Mo4SSe5Te2 (space group Pm), -2.25% uniaxial strain along [010] by revTPSS → conduction-band effective mass 0.52 m_0